DFT results

| crystal | space group | system | method | remark | result |
|---|---|---|---|---|---|
| monoclinic HfO2 | - | Sn-vacancy pair (SnHf–VO), on the O site with 3 Hf neighbours at a mean 2.08 Å, net spin 0 μB at charge +2 and 1 μB at charge +1, in a metastable form at charge +1 | DD-r²SCAN | one charge is never the lowest (negative U); such values missed their lab check | photon energy of vertical emission on electron capture at charge +2, if radiative 1.15 eV; vertical photoionisation energy for electron release from charge state +1 4.42 eV |
| amorphous InGaZnO4 of low density (4.75 g/cm³) | - | O atom (bonded to 2 Ga and 1 Zn at 1.84 to 1.95 Å), defect-free, quenched sample 6 | r²SCAN | such values missed their lab check; a learned potential made the glass | ¹⁷O QCC (C_Q) 4.89 MHz; quadrupole asymmetry parameter η 0.41 |
| wurtzite AlN | P63mc | interstitial B | HSE06 | a lower state may be missing; this method missed its lab check | maximum stable charge state, q_max 3 e; lowest stable charge state -3 e |
| amorphous InGaZnO_x (In/Ga/Zn molar ratio 4/2/3) | - | In atom (bonded to 5 O; to 6 O without the defect; 2.47 Å from the defect) at an O vacancy holding one H (charge +1; as H on metal; the missing O was bonded to 1 In, 1 Ga and 2 Zn; nearest metals Ga at 1.7 Å, Zn at 2.1 Å, In at 2.5 Å, Zn at 2.8 Å and Zn at 3.5 Å) | LAK on r²SCAN geometries | such values missed their lab check, which had only other elements; a learned potential made the glass; the sign means little, as η is near 1 | QCC C_Q for In-115 -276 MHz |
| clean Ru(0001) | - | reaction C6H9* + H2 → hexyne + H* at a full inhibitor layer of 3-hexyne (bound by hexyne → C6H9* + ½ H2; 3.2 per nm²), 1.57 nm² cell, gas at 10 Pa | transition-state theory on rev-vdW-DF2//r²SCAN+rVV10 | r2SCAN+rVV10 missed its lab check on layers' densities and losses; a barrierless path may exist; a higher saddle may lie on the way; the loss may only thin the layer | log10 of the site-normalised net rate (s⁻¹) at 150 °C, parallel reactions not considered -10.3; log10 of the site-normalised net rate (s⁻¹) at 250 °C, parallel reactions not considered -6.5; log10 of the site-normalised net rate (s⁻¹) at 350 °C, parallel reactions not considered -4.0; log10 of the site-normalised net rate (s⁻¹) at 450 °C, parallel reactions not considered -2.3 |
| amorphous Ga2O3 | - | O atom (bonded to 3 Ga; 3.86 Å from the defect) at an O vacancy (charge +2; the missing O was bonded to 3 Ga; nearest metals Ga at 2.1 Å, Ga at 2.1 Å, Ga at 2.3 Å, Ga at 2.7 Å and Ga at 3.1 Å) | r²SCAN | such values missed their lab check; a learned potential made the glass | ¹⁷O QCC (C_Q) 6.99 MHz; quadrupole asymmetry parameter η 0.17 |
| 2H-MoTe2 | - | substitutional As impurity at the Mo site (AsMo) | r²SCAN+rVV10 | - | shortest As–Te separation, defect charge +1 2.70 Å; displacement of As from the lattice site in charge state +1 0.99 Å; shortest As–Te separation, defect charge 0 2.69 Å; displacement of As from the lattice site in charge state 0 0.96 Å; shortest As–Te separation, defect charge -1 2.69 Å; displacement of As from the lattice site in charge state -1 0.94 Å |
| ZrF4 adsorbed on α-cristobalite SiO2(101) with 4.9 single silanols per nm² | - | coverage 0.61 per nm², intact | ωB97M-V//r²SCAN+rVV10 | the same calculation in r2SCAN+rVV10 missed its lab check | electronic adsorption energy ΔE_ads, exothermic negative -1.59 eV |
| amorphous InGaZnO_x (In/Ga/Zn molar ratio 3/1/2) | - | O atom (bonded to 3 In and 1 Zn at 2.10 to 2.35 Å), defect-free, quenched sample 2 | r²SCAN with semicore states | such values missed their lab check; a learned potential made the glass; the sign means little, as η is near 1 | ¹⁷O QCC (C_Q) -1.34 MHz |
| hydroxylated α-Al2O3(0001) (15.3 bridging OH/nm²) | - | band of the symmetric C-H stretch of CH3 bonded to O (one mode per cell) at the reacting site after the step O-H* + Hf(MeCp)2Me(OMe) → O-Hf(MeCp)2(OMe)* + CH4, 1.4 nm² cell | r²SCAN+rVV10 | not checked against measurements; the product may have lower forms | out-of-plane IR intensity per cell 0.1 km/mol |
| reaction H2* → 2 H* on Ir(111) precovered with 2.5 (MeCp) per nm² | - | 1.61 nm² cell | harmonic transition-state theory on r²SCAN+rVV10//rev-vdW-DF2 | the same calculation in rev-vdW-DF2 missed its lab check on clean surfaces' barriers; the saddle is mainly another motion than the bond's breaking | log10 k_fwd (s⁻¹) at 200 °C 8.1; log10 k_fwd (s⁻¹) at 300 °C 8.5; log10 k_fwd (s⁻¹) at 400 °C 8.8; log₁₀(k_−1/s⁻¹), reverse step, per site with θ = 1 for each reacting adsorbate, T = 300 °C 2.2; decadic logarithm of the reactive sticking coefficient at 300 °C in the absence of blocking by the layer -3.3 |
| Si | - | interstitial Ru (Ru_i), charge +1, spin 1/2, about D2d symmetry, nucleus: Si with 4 Si at 2.35 to 2.36 Å, 4.53 Å from the atom with the most spin, mean of 4 alike | HSE06 | - | integrated spin magnetization in the atom's Voronoi volume 0.017 electrons; l = 0 projected spin population in the atom's PAW sphere 0.002 electrons; l = 1 component of the spin population in the atom's PAW sphere 0.007 electrons |
| the gas-phase ion-pair formation e⁻ + SiH2FCl → SiH2F⁺ + Cl⁻ + e⁻ | - | - | PBE0-D3(BJ)//ωB97X-D3(BJ) | not checked against measurements | 0 K thermochemical limit for the reaction 9.46 eV |
| amorphous InGaZnO_x (In/Ga/Zn molar ratio 1/3/2) | - | O atom (bonded to 2 Ga and 1 Zn; 2.83 Å from the defect) at interstitial H (charge -1; as H on metal; nearest metals Ga at 1.6 Å, Ga at 2.4 Å, Zn at 2.4 Å, Ga at 2.8 Å and Zn at 2.9 Å) | r²SCAN | such values missed their lab check; a learned potential made the glass; usually not the lowest form at this charge; includes a lasting rearrangement of the glass | ¹⁷O QCC (C_Q) 4.29 MHz; quadrupole asymmetry parameter η 0.36 |
| gaseous Ru(NMe2)2⁺ | - | doublet, cation of: bis(dimethylamido)ruthenium | PBE0-D3(BJ)//ωB97X-D3(BJ) | - | relative electronic energy of the quartet state (doublet = 0) 0.18 eV |
| TaNi2TeSe | Pnma | r2SCAN structure, axes b < a < c | HSE06 + Boltzmann transport with a constant mean free path | not checked against measurements; without dispersion, so weakly bound layers or chains may lie too far apart | orbital magnetoresistance with the field perpendicular to the current (three-axis average, field × mean free path = 100 T nm) 1.1 %; orbital magnetoresistance with the field perpendicular to the current (three-axis average, field × mean free path = 1000 T nm) 36 %; ordinary (orbital) longitudinal magnetoresistance averaged over three axes at a field–mean-free-path product of 100 T nm 1.4 %; ordinary (orbital) longitudinal magnetoresistance averaged over three axes at a field–mean-free-path product of 1000 T nm 18 % |